{"compound": "near-interface As dangling bond backed by Al, Ga and In (one each) in an Al2O3 on As-terminated In0.5Ga0.5As(001) stack", "system": "0.8 Å into the In0.5Ga0.5As from interface 2, the lower As-terminated (001) face of In0.5Ga0.5As against Al2O3", "method": "r2SCAN meta-GGA", "remark": "one site in one model; one charge is only metastable; the defect moves or rebonds away from this site; the carrier is trapped on other atoms nearby; the same calculation in HSE06 failed its lab check on Si and SiC", "transition level above valence band of In0.5Ga0.5As (+1/0) [eV]": 0.30}